Simulation summary

## gaseous In(NH2), name: amidoindium
binary-encounter-Bethe (BEB) theory on Hartree-Fock orbitals with an ωB97M-V threshold results
remark: not checked against measurements
electron-impact total ionization cross section (TICS) at 10 eV: 0.358 Å²
electron-impact total ionization cross section (TICS) at 12 eV: 1.08 Å²
electron-impact total ionization cross section (TICS) at 15 eV: 2.04 Å²
electron-impact total ionization cross section (TICS) at 20 eV: 3.50 Å²
electron-impact total ionization cross section (TICS) at 30 eV: 5.25 Å²
electron-impact total ionization cross section (TICS) at 50 eV: 6.80 Å²

## MoSi2 (I4/mmm), (101) slab, outer planes as cut: Si/Mo/Si/Si at depths of 0.0/1.0/2.0/3.0 Å, axes: 3.2 × 3.2 × 7.9 Å
RPBE//rev-vdW-DF2 results
remark: not checked against measurements
E_surf: 2.0 J/m²

## rearranged form of bare β-Ga2O3(010), after adsorbing 10.2 H per nm², removal of one surface atom as H2O(g), 1.37 nm² cell
r2SCAN+rVV10 results
remark: not checked against measurements; a rebuilt layer, which a real surface needn't reach; an upper bound
energy required for removal at the least strongly held site found, any ligands being taken from the surface: 2.01 eV

## reaction Rh(CO)2(g) → Rh(CO)(g) + CO(g)
PBE0-D3(BJ)//ωB97X-D3(BJ) results
remark: not checked against measurements
BDE at 0 K: 1.66 eV